a calculation of effective masses (r2SCAN on HSE06's structure, without spin-orbit coupling) gives chalcopyrite-type CuPN2 a distance from the electrons' edge to the other spin's of 0.00 eV, an electrons' distance to the next band at their edge of 0.24 eV, a holes' least distance to the next band, among the states near their edge of 0.00 eV, a hole mass in the lightest direction of 3.40 mₑ, a hole mass in the heaviest direction of 6.32 mₑ and a distance from the holes' edge to the other spin's of 0.00 eV.
r2SCAN predicts that Bi2SnSe4 (R-3m) has a distance from the electrons' edge to the other spin's of 0.00 eV, an electrons' distance to the next band at their edge of 1.01 eV, a holes' least distance to the next band, among the states near their edge of 0.76 eV, a hole mass in the lightest direction of 0.18 mₑ, a hole mass in the heaviest direction of 0.30 mₑ and a distance from the holes' edge to the other spin's of 0.00 eV.